Calculated properties

| Crystal | Space group | Theory | Enthalpy of formation [eV atom⁻¹] |
|---|---|---|---|
| InAl5PAs5 | Cm | DFT (PBEsol) | -0.40 |